Computed values

1. Co3Zn2Sn (space group P-3m1): optPBE-vdW formation energy per atom 0.00 eV atom⁻¹
2. Ca₂Pt₂Zn (space group Immm): HSE06 formation energy per atom -0.94 eV atom⁻¹
3. CoIn2 (space group Fddd): r2SCAN (remark: doubtful: it includes the strain energy of another functional's geometry) formation energy per atom 0.07 eV atom⁻¹
4. Sr₄GaSi₃ (space group Pmm2): PBEsol formation energy per atom -0.49 eV atom⁻¹
5. WOBr4 (space group I4): LDA (remark: doubtful: it includes the strain energy of another functional's geometry) formation energy per atom -1.26 eV atom⁻¹; vs expt.: formation enthalpy -130.1 kcal/mol (298 K)
6. CaHfPb₂O₆ (space group F-43m): GAM formation energy per atom -1.73 eV atom⁻¹
7. VNiAs (space group Pnma): SevenNet-0 (machine-learned potential) formation energy per atom -0.44 eV atom⁻¹
8. FeIr₄Al₃ (space group P4/mmm): r2SCAN formation energy per atom -0.82 eV atom⁻¹